Calculated properties

cubic ZnSe2 (zinc diselenide) (Fm-3m) by r²SCAN -> density of electronic states g(E) within roughly 0.4 eV on either side of the Fermi level 0.582 states/eV per atom
monoclinic Ru2O5 (C2/m) by HSE06 -> density of electronic states g(E) within roughly 0.4 eV on either side of the Fermi level 0.218 states/eV per atom
TaNbN (Cm), S substituting for N (site 2 of 2), 11.1% S by r²SCAN -> density of electronic states g(E) within roughly 0.4 eV on either side of the Fermi level 0.466 states/eV per atom
tetragonal SrIr2SnSb (P4/nmm), substitutional arsenic on the tin site (AsSn), doped with 25% arsenic by r²SCAN -> density of electronic states g(E) within roughly 0.4 eV on either side of the Fermi level 0.527 states/eV per atom
orthorhombic TiTaNbMo6 (Fmm2), substitutional zirconium on the niobium site (ZrNb), sublattice concentration 1/4 by PBEsol -> density of electronic states g(E) within roughly 0.4 eV on either side of the Fermi level 0.737 states/eV per atom
Cd3S2Se (Immm) by PBEsol -> density of electronic states g(E) within roughly 0.4 eV on either side of the Fermi level 0.228 states/eV per atom
trigonal Ga2Al4N3As3 (P3m1) by LDA -> density of electronic states g(E) within roughly 0.4 eV on either side of the Fermi level 0.091 states/eV per atom
Sc12FeAl3 (P4/mmm), Zr substituting for Sc (site 2 of 5), 1 in 24 by LDA -> density of electronic states g(E) within roughly 0.4 eV on either side of the Fermi level 1.295 states/eV per atom, spin polarization near the Fermi level -3.59 %, net spin magnetic moment per cell 2.669 Bohr magnetons, largest local spin magnetic moment μ_spin 2.072 Bohr magnetons
monoclinic In3SnBi (C2/m) by r²SCAN (remark: doubtful) -> density of electronic states g(E) within roughly 0.4 eV on either side of the Fermi level 0.424 states/eV per atom
V2GaC MAX phase, substitutional chlorine on the carbon site (Cl_C), sublattice concentration 1/8 by r²SCAN -> density of electronic states g(E) within roughly 0.4 eV on either side of the Fermi level 0.597 states/eV per atom
tetragonal Zr2TiPd5 (I4/mmm) by HISS -> density of electronic states g(E) within roughly 0.4 eV on either side of the Fermi level 0.429 states/eV per atom
triclinic La3SnO3 (P-1) by HSE06 (remark: doubtful) -> density of electronic states g(E) within roughly 0.4 eV on either side of the Fermi level 0.169 states/eV per atom
LaCo4Al (P-6m2), Ba substituting for La, 1 in 6 by WC -> density of electronic states g(E) within roughly 0.4 eV on either side of the Fermi level 1.186 states/eV per atom, spin polarization near the Fermi level -56.57 %, net spin magnetic moment per cell 24.33 Bohr magnetons, largest local spin magnetic moment μ_spin 1.395 Bohr magnetons
orthorhombic Y2Ir4NiGa3 (C222), substitutional germanium on the gallium site (GeGa) (4-fold site), sublattice concentration 1/9 by HISS -> density of electronic states g(E) within roughly 0.4 eV on either side of the Fermi level 0.383 states/eV per atom
PdCoIn4 (P4/mmm) by r2SCAN+rVV10 -> density of electronic states g(E) within roughly 0.4 eV on either side of the Fermi level 0.570 states/eV per atom
V5Se4 (I4/m) by HSE06 -> density of electronic states g(E) within roughly 0.4 eV on either side of the Fermi level 0.446 states/eV per atom
cubic Li3LaNb4O12 (Im-3), substitutional silver on the lithium site (AgLi), sublattice concentration 1/6 by LDA -> density of electronic states g(E) within roughly 0.4 eV on either side of the Fermi level 0.196 states/eV per atom
1T-TaS2 (P-3m1), Na substituting for Ta, 25% Na by TM -> density of electronic states g(E) within roughly 0.4 eV on either side of the Fermi level 0.253 states/eV per atom
trigonal Sr3TaTi2O9 (P-3m1), neutral strontium-on-titanium antisite (SrTi), 45-atom supercell by PBEsol -> density of electronic states g(E) within roughly 0.4 eV on either side of the Fermi level 0.140 states/eV per atom
Pt2NiCu5 (Pmmm) by r2SCAN+SOC -> density of electronic states g(E) within roughly 0.4 eV on either side of the Fermi level 0.818 states/eV per atom
SrPt2As2 (P21/c), (010) surface, 4.5 Å film by LDA -> density of electronic states g(E) within roughly 0.4 eV on either side of the Fermi level 0.448 states/eV per atom
cubic InGa2 (Fd-3m), substitutional tin on the gallium site (SnGa), sublattice concentration 1/16 by HSE06 (remark: doubtful) -> density of electronic states g(E) within roughly 0.4 eV on either side of the Fermi level 0.402 states/eV per atom
cubic Ti6Rh7Al16 (Fm-3m), neutral aluminum monovacancy (VAl) (9-fold site), 29-atom supercell by r²SCAN -> density of electronic states g(E) within roughly 0.4 eV on either side of the Fermi level 0.596 states/eV per atom
Heusler Co2MnGa (Fm-3m), Ni substituting for Ga, 25% Ni by r2SCAN-L -> density of electronic states g(E) within roughly 0.4 eV on either side of the Fermi level 0.827 states/eV per atom, spin polarization near the Fermi level 14.80 %, net spin magnetic moment per cell 19.21 Bohr magnetons, largest local spin magnetic moment μ_spin 2.829 Bohr magnetons
Ru4Cu3O12 (Im-3), Sn substituting for Ru, 25% Sn by PBEsol -> density of electronic states g(E) within roughly 0.4 eV on either side of the Fermi level 0.624 states/eV per atom
rhombohedral Ti3AlC (R-3m), substitutional molybdenum on the aluminum site (MoAl), sublattice concentration 1/7 by PBEsol -> density of electronic states g(E) within roughly 0.4 eV on either side of the Fermi level 0.609 states/eV per atom
tetragonal Mg9In2Al (P4/mmm), neutral interstitial aluminum (Al_i), 48-atom supercell by LDA -> density of electronic states g(E) within roughly 0.4 eV on either side of the Fermi level 0.371 states/eV per atom
hexagonal CeNiZn (P-62m), neutral nickel-on-cerium antisite (NiCe), 27-atom supercell by HSE03 -> density of electronic states g(E) within roughly 0.4 eV on either side of the Fermi level 1.008 states/eV per atom
Ti5NbCN5 (P3m1), neutral C vacancy, 48-atom cell by r2SCAN+SOC -> density of electronic states g(E) within roughly 0.4 eV on either side of the Fermi level 0.384 states/eV per atom
monoclinic HfNbNiGe2 (C2/m), substitutional aluminum on the nickel site (AlNi), sublattice concentration 1/6 by HSE06 -> density of electronic states g(E) within roughly 0.4 eV on either side of the Fermi level 0.317 states/eV per atom
monoclinic Ir3Se2Te4 (C2/m) by LDA -> density of electronic states g(E) within roughly 0.4 eV on either side of the Fermi level 0.232 states/eV per atom
monoclinic Ru4NiAl4Ge (Cm) by HSE12 -> density of electronic states g(E) within roughly 0.4 eV on either side of the Fermi level 0.176 states/eV per atom